| Compound | Symmetry | Functional | Result |
|---|---|---|---|
| Pb2CGe | P3m1 | rev-vdW-DF2 | lattice constant a 3.623 Å; lattice constant c 25.49 Å; density 8.577 g/cm³; mean distance to the nearest neighbour 2.571 Å; shortest distance from Ge to its first shell of neighbours 2.837 Å; longest distance from Ge to its first shell of neighbours 3.261 Å |
| ReWTe4 | #187 | rev-vdW-DF2 | lattice constant a 3.592 Å; lattice constant c 13.76 Å; density 9.510 g/cm³; mean distance to the nearest neighbour 2.721 Å |